First-principles data

Mo(HF)(NH)F3 adsorbed on Mo/N-terminated β-Mo2N(001)
functional: r2SCAN+rVV10//rev-vdW-DF2
remark: the same calculation in rev-vdW-DF2 missed its lab check
formation energy (against Mo(s), HF(g), NH3(g) and H2(g)): -5.74 eV

diamond cubic Si (space group Fd-3m), Al migration by the vacancy mechanism, path: the lowest for long-range travel, on Si's site, paired with a vacancy of Si, charge 0
functional: DD-r2SCAN
remark: the same calculation in r2SCAN missed its lab check
migration volume (positive if pressure raises the barrier): 3.0 Å³
slope of the migration barrier with tensile biaxial strain in the (001) plane (minimum over orientations): -41 meV/%
slope of the migration barrier with tensile biaxial strain in the (001) plane (maximum over orientations): -2 meV/%
slope of the migration barrier with tensile strain under uniaxial stress along [110] (minimum over orientations): -95 meV/%
slope of the migration barrier with tensile strain under uniaxial stress along [110] (maximum over orientations): 66 meV/%

O vacancy with 2 of its neighboring O swapped for 2 N, near the a-Al2O3/a-In3GaZn2O8 interface, 0.4 Å into the a-Al2O3 from interface 1
functional: r2SCAN
remark: one site in one model; a lower structure may be missing; not checked against measurements
passivation reaction energy (negative if exothermic) exchanging atoms with N2 molecules and O2 molecules (Fermi level at mid-gap of amorphous In3GaZn2O8): 9.22 eV

gaseous HOF, name: hypofluorous acid
functional: binary-encounter-Bethe (BEB) theory on Hartree-Fock orbitals with an ωB97M-V threshold
remark: not checked against measurements
total electron-impact ionization cross section at 15 eV: 0.0850 Å²
total electron-impact ionization cross section at 20 eV: 0.382 Å²
total electron-impact ionization cross section at 30 eV: 1.28 Å²
total electron-impact ionization cross section at 50 eV: 2.30 Å²
total electron-impact ionization cross section at 70 eV: 2.76 Å²
total electron-impact ionization cross section at 100 eV: 2.98 Å²